First-principles data

TiCoSi (P4/nmm), pressurized to 15 GPa
functional: r2SCAN+rVV10
average volume per atom: 12.2 Å^3/atom

Mn2CoGa (F-43m), +3.6% biaxial strain in the (001) plane
functional: SevenNet-l3i5 (machine-learned potential)
average volume per atom: 12.7 Å^3/atom

Hf3SnO8 (P-43m)
functional: revTPSS
average volume per atom: 11.1 Å^3/atom

Sc2PtPd (Fm-3m)
functional: SCAN
average volume per atom: 17.4 Å^3/atom